According to r2SCAN+rVV10, HfCp2Me2 adsorbed on bare θ-TaN(0001), ending in Ta (coverage 1.12 per nm², intact) (remark: partly dissociated, with a bond stretched by over 18%; the surface is metastable, as it has a lower form; at best metastable, as a reacted form is lower in r2SCAN+rVV10) has a shortest bond length between an H atom of the adsorbate and an Ta atom of the surface of 1.94 angstrom, a largest adsorption-induced change in Hf-C bond length of 1.767 angstrom and a largest adsorption-induced change in C-H bond length of 0.115 angstrom.